Compound  Case  Theory  Remark  Log10 of the net rate per site in s⁻¹, ignoring competing reactions (150 °C)  Log10 of the net rate per site in s⁻¹, ignoring competing reactions (250 °C)  Log10 of the net rate per site in s⁻¹, ignoring competing reactions (350 °C)  Log10 of the net rate per site in s⁻¹, ignoring competing reactions (450 °C)
amorphous SiO2 with 4.1×10¹⁴ OH/cm²  reaction OH* + APTES → C9H22NO3Si* + H2O (APTES = (3-aminopropyl)triethoxysilane), lateral cell area 1.45 nm², under 10 Pa of gas  transition-state theory on rev-vdW-DF2//r2SCAN+rVV10  this method missed its lab check on sticking probabilities; a lower path may exist; one patch of a glass that a learned potential made; the slab has a lower form; with estimated vibrations  -6.7  -5.2  -5.2  -5.1